Calculated properties

Y2Ir9B6 (space group P6/mmm) by DFT (r2SCAN) => states at the Fermi level per eV per atom of its element (Y 4d) 0.36, states at the Fermi level per eV per atom of its element (Ir 5d) 0.18, states at the Fermi level per eV per atom of its element (B 2p) 0.11
V5Ga5Al2 (space group C2/m) by DFT (r2SCAN) => states at the Fermi level per eV per atom of its element (V 3d) 0.62, states at the Fermi level per eV per atom of its element (Ga 4s) 0.051, states at the Fermi level per eV per atom of its element (Ga 4p) 0.15, states at the Fermi level per eV per atom of its element (Al 3p) 0.079
half-Heusler MnIrSb (space group F-43m) by DFT (r2SCAN) => states at the Fermi level per eV per atom of its element (Mn 3d) 0.49, states at the Fermi level per eV per atom of its element (Ir 5d) 0.53, states at the Fermi level per eV per atom of its element (Sb 5s) 0.039, states at the Fermi level per eV per atom of its element (Sb 5p) 0.32
Mn5Pd6In (space group P2/m) by DFT (r2SCAN) => states at the Fermi level per eV per atom of its element (Mn 3d) 0.20, states at the Fermi level per eV per atom of its element (Pd 4d) 0.23, states at the Fermi level per eV per atom of its element (In 5s) 0.10, states at the Fermi level per eV per atom of its element (In 5p) 1.01
CaLa3Zn3 (space group Cmmm) by DFT (r2SCAN) => states at the Fermi level per eV per atom of its element (Ca 3d) 0.33, states at the Fermi level per eV per atom of its element (La 5d) 1.07, states at the Fermi level per eV per atom of its element (La 4f) 0.12, states at the Fermi level per eV per atom of its element (Zn 3d) 0.012
YMg6Hf (space group Cmmm) by DFT (r2SCAN) => states at the Fermi level per eV per atom of its element (Y 4d) 0.92, states at the Fermi level per eV per atom of its element (Hf 5d) 1.29
Hf3GeC2 (space group P63/mmc) by DFT (r2SCAN) => states at the Fermi level per eV per atom of its element (Hf 5d) 0.36, states at the Fermi level per eV per atom of its element (Ge 4s) 0.017, states at the Fermi level per eV per atom of its element (Ge 4p) 0.22, states at the Fermi level per eV per atom of its element (C 2p) 0.063
Pt5CuZn4 (space group P4/mmm) by DFT (r2SCAN) => states at the Fermi level per eV per atom of its element (Pt 5d) 0.23, states at the Fermi level per eV per atom of its element (Cu 3d) 0.21, states at the Fermi level per eV per atom of its element (Zn 3d) 0.009
Sn4BiSbTe2 (space group P2/m) by r²SCAN+rVV10 => states at the Fermi level per eV per atom of its element (Te 5s) 0.025, states at the Fermi level per eV per atom of its element (Te 5p) 0.58
CoNi3Si2 (space group Ibam) by DFT (r2SCAN) => states at the Fermi level per eV per atom of its element (Co 3d) 1.06, states at the Fermi level per eV per atom of its element (Ni 3d) 0.43, states at the Fermi level per eV per atom of its element (Si 3p) 0.15
Ba5Bi2Sb (space group Pbam) by r²SCAN+rVV10 => states at the Fermi level per eV per atom of its element (Ba 5d) 0.11, states at the Fermi level per eV per atom of its element (Bi 6s) 0.001, states at the Fermi level per eV per atom of its element (Bi 6p) 0.011, states at the Fermi level per eV per atom of its element (Sb 5s) 0.015, states at the Fermi level per eV per atom of its element (Sb 5p) 0.037
La8Co3Ir2 (space group C2/m) by DFT (r2SCAN) => states at the Fermi level per eV per atom of its element (La 5d) 0.64, states at the Fermi level per eV per atom of its element (La 4f) 0.066, states at the Fermi level per eV per atom of its element (Co 3d) 0.27, states at the Fermi level per eV per atom of its element (Ir 5d) 0.17